## Ba2Sc2Ag2S4TeSe (Amm2)
vdW-DF results
remark: doubtful: it includes the strain energy of another functional's geometry
mixing enthalpy with respect to Cmcm BaScAgS2Se and Cmcm BaScAgS2Te: 5.830 meV per atom